At the B3LYP level, In3Al2P2As3 (R3m, No. 160) (+1% isotropic strain within the (0001) plane) shows a computed minimum direct band gap of 1.168 eV, an E(ε) − E(0) of 2.200 meV per atom and a mean in-plane normal stress in the tension-positive convention of 1.325 GPa.

At the HISS level, Ba2GeSe4 (Ama2, No. 40) (-2.4% isotropic strain within the (001) plane) shows a computed minimum direct band gap of 3.120 eV.

According to LDA, KSrSCl (R3m, No. 160) has a computed minimum direct band gap of 2.896 eV.

At the evGW0@r2SCAN level, PbLa2TiO6 (R-3, No. 148) shows a computed minimum direct band gap of 3.346 eV.

According to LDA (VWN), Cs2TlInBr4 (P2/m, No. 10) has a computed minimum direct band gap of 2.636 eV.

At the rSCAN level, InAlPAs (Pmm2) shows a computed minimum direct band gap of 1.550 eV.

At the HISS level, Ra2ZnSO6 (Fm-3m, No. 225) (remark: doubtful) shows a computed minimum direct band gap of 2.320 eV.

At the r²SCAN level, Li3TaSe2Te2 (Cmm2) (+0.75% uniaxial strain along [010]) shows a computed minimum direct band gap of 2.619 eV.